Computed values

Task: estimate the r2SCAN+rVV10 result for a surface Si atom (bonded to 3 Si, and to O of the adsorbate; level with the adsorbate-free surface's top heavy atom) beside reacted butanal (turned into C4H9O (with H from the slab, on Si)) on Si(100)-(2×1):H with H–Si–Si–H dimers (coverage = 0.85/nm2) (remark: other products may be lower).
Answer: shortest Si–Si bond length 2.36 Å, upper end of the Si–Si bond-length range 2.41 Å and Si(surface)-O(adsorbate) bond distance 1.65 Å

Task: estimate the PBE0-D3(BJ)//ωB97X-D3(BJ) result for the electron-induced heterolytic cleavage SnOBr2 → SnBr2⁺ + O⁻ in the gas phase (remark: not checked against measurements).
Answer: thermodynamic threshold energy at 0 K 10.29 eV

Q: What does HSE06 on r2SCAN geometries give for an In atom (bonded to 6 O; 3.39 Å from the defect) at interstitial H (charge -1; as H on metal; nearest metals In at 1.8 Å, In at 2.0 Å, In at 2.8 Å, In at 3.0 Å and In at 3.4 Å) in amorphous In-Ga-Zn oxide (In:Ga:Zn = 3:1:2) (remark: such values missed their lab check, which had only other elements; a learned potential made the glass; usually not the lowest form at this charge; includes a lasting rearrangement of the glass)?
A: The ¹¹⁵In quadrupolar coupling constant C_Q is 217 MHz.

Q: What does PBEsol on r2SCAN+rVV10 geometries give for anatase TiO2 with 2 Zn for Ti and 2 O vacancies in 8 formula units (lowest arrangement found, stress-free, space group P21, the ideal anatase cell's axes a ≤ b) (remark: not checked against measurements; the anatase cell is probably only metastable; the anatase cell is partly reconstructed)?
A: The ⟨Z*_aa⟩ of O is -2.60 e, the mean Born effective charge Z*_bb of O is -2.56 e and the mean Born effective charge Z*_cc of O is -2.65 e.

Q: What does r2SCAN+rVV10 give for HfI4 adsorbed on Cu2O(100) with 5.6×10¹⁴ cm⁻² bridging OH (copper native oxide model) (surface cell area 1.43 nm²) (remark: includes a rearrangement of the surface)?
A: The shortest adsorbate–surface Hf–O distance (Hf of the adsorbate, O of the surface) is 1.92 Å, the shortest adsorbate–surface I–Cu distance (I of the adsorbate, Cu of the surface) is 2.54 Å, the relative lengthening of the molecule's most elongated Hf-I bond upon adsorption is 13 % and the net Bader charge on the adsorbed molecule is 0.04 e.

Task: estimate the ωB97M-V/SMD//B3LYP-D4 result for TS1 for cleavage of the Si–N bond of Si(NH2)(OH)2–N(SiH3)2 (silicon nitride cluster model) by aqueous HF (3 further explicit waters, etchant at 1 mol/L, associative path; at this point: Si-F forms).
Answer: Wiberg bond index of the Si–N bond to the leaving group 0.70, intrinsic atomic orbital partial charge on the central silicon atom 1.85 e, IAO atomic charge on the departing N atom -1.34 e and Wiberg bond order (WBO) of the forming silicon–fluorine bond 0.20

Q: What does r2SCAN meta-GGA give for an In atom (bonded to 5 O; 3.73 Å from the defect) at interstitial H (charge +1; as a hydroxyl; nearest metals In at 2.5 Å, In at 2.7 Å, In at 2.8 Å, In at 2.8 Å and In at 2.9 Å) in amorphous InZnO_x (In/Zn = 5/1) (remark: such values missed their lab check, which had only other elements; a learned potential made the glass)?
A: The ¹¹⁵In quadrupolar coupling constant C_Q is 297 MHz and the quadrupole asymmetry parameter η is 0.63.

Q: What does RPBE ΔSCF on r2SCAN+rVV10 geometries give for a surface Mo atom (bonded to 10 Mo, and to C and O of the adsorbate; level with the adsorbate-free surface's top heavy atom; one of 2 alike) beside intact adsorbed CoCp(CO)2 on clean Mo(110) (coverage = 0.89/nm2) (remark: its lab check passed, but had no case like this)?
A: The Mo 3d5/2 core-level binding energy (CLBE, Fermi-level reference, aligned to one measured peak) is 227.90 eV and the XPS chemical shift of Mo 3d5/2 from the substrate component is 0.01 eV.